Crystal  Symmetry  System  Functional  Remark  Result
alpha-Al2O3  No. 167  N_{O} defect, μ_tot(q = +4) = 1 μB, μ_tot(q = +3) = 0 μB  r²SCAN  it has rearranged away from the named sites; the same atoms are lower as another defect; an unsure charge correction; one charge would lose its carrier to a band  mass-weighted displacement ΔQ between the charge states (+4/+3) 1.77 amu^½ Å; largest displacement of an atom between the charge states (+4/+3) 0.22 Å
4H-SiC  -  F_{C}-C_{Si}, hk configuration, Si(h) and C(k) sites, total magnetic moment 0 μ_B for q = +1 and 1 μ_B for q = 0  DD-r²SCAN  may be a broken-symmetry spin state  mass-weighted displacement ΔQ between the charge states (+1/0) 4.86 amu^½ Å; largest displacement of an atom between the charge states (+1/0) 0.79 Å
beta-Si3N4  No. 176  Ta_{i} defect, μ_tot(q = +2) = 3 μB, μ_tot(q = +1) = 2 μB  DD-r²SCAN  -  mass-weighted displacement ΔQ between the charge states (+2/+1) 0.98 amu^½ Å; largest displacement of an atom between the charge states (+2/+1) 0.09 Å